Computed values

crystal & symmetry & case & method & remark & result & lab value \\
\hline
SrCu2SiTe4 & I222 & - & r²SCAN & - & density ρ 5.266 g/cm^3; avg. NN distance r$_{NN}$ 2.623 Å; lattice parameter a 7.025 Å; lattice parameter b 7.914 Å; lattice parameter c 8.543 Å; average of the 5 shortest interatomic distances from the Cu site 2.830 Å & - \\
OSY & No. 1 & Cm site ordering, fraction of unlike pairs = 64% & GGA-PBEsol & - & density ρ 4.296 g/cm^3; avg. NN distance r$_{NN}$ 2.058 Å & - \\
Nb$_2$TaTi$_4$W$_2$ & No. 12 & - & r²SCAN & - & density ρ 10.07 g/cm^3; avg. NN distance r$_{NN}$ 2.735 Å; lattice parameter a 13.36 Å; lattice parameter b 4.579 Å; lattice parameter c 5.375 Å; ∠(a, c) of the conventional cell 111.8 degrees & - \\
Cs2LiIrO6 & Fm-3m & - & GGA-PBEsol & - & density ρ 6.266 g/cm^3; avg. NN distance r$_{NN}$ 2.136 Å; lattice parameter a 8.409 Å; average of the 6 shortest interatomic distances from the Li site 2.340 Å & - \\
Al$_4$As$_2$Bi & No. 1 & - & GGA-PBEsol & - & density ρ 4.923 g/cm^3; avg. NN distance r$_{NN}$ 2.527 Å; lattice parameter a 6.306 Å; lattice parameter b 6.541 Å; lattice parameter c 8.137 Å; average distance from the Al site to the atoms in its nearest-neighbour shell 2.655 Å & - \\
TiW2O8 & P-3m1 & - & HSE06+D3 & - & density ρ 5.301 g/cm^3; avg. NN distance r$_{NN}$ 1.779 Å; lattice parameter a 5.651 Å; lattice parameter c 6.157 Å; average of the 6 shortest interatomic distances from the Ti site 1.930 Å & - \\
L12 AlNi$_3$ & - & ε$_{biax}$ = +1% in the (001) plane & GGA-PBEsol & - & density ρ 7.683 g/cm^3; avg. NN distance r$_{NN}$ 2.485 Å; shortest Al–X distance (X in the first shell) 2.485 Å; longest Al–X distance (X = first-shell neighbor) 2.513 Å; perpendicular strain ε$_⊥$ along the (001) normal -1.282 % & unstrained AlNi3 (Pm-3m): density = 7.5 g/cm³ \\
CdGeO$_6$Te & No. 149 & - & HSE & - & density ρ 6.273 g/cm^3; avg. NN distance r$_{NN}$ 1.948 Å; lattice parameter a 5.039 Å; lattice parameter c 4.919 Å; average of the 6 shortest interatomic distances from the Cd site 2.344 Å & - \\
AsBaK & No. 189 & - & r²SCAN & - & density ρ 3.975 g/cm^3; avg. NN distance r$_{NN}$ 3.344 Å; lattice parameter a 8.561 Å; lattice parameter c 4.962 Å; average of the 9 shortest interatomic distances from the As site 3.438 Å & - \\
Pt4Ni3Sn & I4/mmm & spins alternating (110) planes & GGA-PBEsol & - & density ρ 16.11 g/cm^3; avg. NN distance r$_{NN}$ 2.628 Å & - \\
F$_3$Y & No. 194 & - & GGA-PBEsol & - & density ρ 5.319 g/cm^3; avg. NN distance r$_{NN}$ 2.257 Å; lattice parameter a 3.902 Å; lattice parameter c 6.909 Å; average of the 11 shortest interatomic distances from the Y site 2.416 Å & F3Y (orthorhombic F3Y type, Pnma): density = 5.069 g/cm³ (X-ray density, X-ray diffraction) \\
C16H12Te2 & P21 & - & HSE06+D3 & - & density ρ 2.097 g/cm^3; avg. NN distance r$_{NN}$ 1.223 Å; lattice parameter a 9.331 Å; lattice parameter b 6.465 Å; lattice parameter c 12.08 Å; ∠(a, c) of the conventional cell 93.11 degrees & - \\
Sr2TeCl2 & R-3m & - & HSE06+D3 & - & density ρ 3.616 g/cm^3; avg. NN distance r$_{NN}$ 3.006 Å; lattice parameter a 4.560 Å; lattice parameter c 28.60 Å; average of the 3 shortest interatomic distances from the Cl site 2.932 Å & - \\
Ag$_2$I$_6$Ir & No. 148 & - & r²SCAN+D3(BJ) & - & density ρ 6.733 g/cm^3; avg. NN distance r$_{NN}$ 2.744 Å; lattice parameter a 7.236 Å; lattice parameter c 19.08 Å; average distance from the I site to the atoms in its nearest-neighbour shell 2.678 Å & - \\
Ag$_5$Pt$_3$ & No. 65 & - & r²SCAN & - & density ρ 14.20 g/cm^3; avg. NN distance r$_{NN}$ 2.795 Å; lattice parameter a 7.959 Å; lattice parameter b 8.333 Å; lattice parameter c 3.965 Å; shortest Pt–X distance (X any atom) 2.757 Å & - \\
Al$_5$Fe$_6$Ga$_3$ & No. 6 & - & r²SCAN & doubtful & density ρ 5.917 g/cm^3; avg. NN distance r$_{NN}$ 2.441 Å; lattice parameter a 6.828 Å; lattice parameter b 4.150 Å; lattice parameter c 7.225 Å; ∠(a, c) of the conventional cell 111.4 degrees & - \\